First-principles data

Ge3Si (P3m1), +0.75% biaxial strain in the (0001) plane by PET-OMat-S (machine-learned potential) -> lowest optical phonon at the zone centre (negative if imaginary) 52.72 cm⁻¹
GaHO2, sheet by r2SCAN+D3(BJ) -> lowest optical phonon at the zone centre (negative if imaginary) 76.91 cm⁻¹
Sn3N4 (I-43d, No. 220) by PET-OMat-S+D3(BJ) (machine-learned potential) -> lowest optical phonon at the zone centre (negative if imaginary) 69.05 cm⁻¹
Ta2I (C2/m, No. 12) by PBEsol -> lowest optical phonon at the zone centre (negative if imaginary) 38.92 cm⁻¹
YAlO3 (R32), -1.2% uniaxial strain along [1-100] by MACE-MPA-0 (machine-learned potential) -> lowest optical phonon at the zone centre (negative if imaginary) 130.2 cm⁻¹
SnPtS2Se2 (P2/m, No. 10) by rev-vdW-DF2 -> lowest optical phonon at the zone centre (negative if imaginary) 92.41 cm⁻¹
BiTe (Fm-3m, No. 225), +1.5% (110) biaxial strain by PET-OMAD-S (machine-learned potential) -> lowest optical phonon at the zone centre (negative if imaginary) 97.24 cm⁻¹
CuAuTe (Cmcm) by PBEsol -> lowest optical phonon at the zone centre (negative if imaginary) 33.13 cm⁻¹
CsBiF6 (R-3), +0.5% biaxial strain in the (0001) plane by PBE -> lowest optical phonon at the zone centre (negative if imaginary) 45.39 cm⁻¹, mean electronic relative permittivity 2.185, long-wavelength refractive index (mean over directions) 1.478, birefringence (extraordinary less ordinary index) 0.013
Mg2ZnO3 (P-3m1), -1.6% uniaxial strain along [0001] by r2SCAN+D4 -> lowest optical phonon at the zone centre (negative if imaginary) 151.3 cm⁻¹, mean electronic relative permittivity 3.438, long-wavelength refractive index (mean over directions) 1.854, birefringence (extraordinary less ordinary index) -0.028
B4As3Sb (Cm, No. 8), -1% (001) biaxial strain by PBEsol -> lowest optical phonon at the zone centre (negative if imaginary) 112.5 cm⁻¹
ordered W0.5Mo0.5Te2 (P-6m2, No. 187), +1.6% axial strain in the [1-100] direction by rev-vdW-DF2 -> lowest optical phonon at the zone centre (negative if imaginary) 23.81 cm⁻¹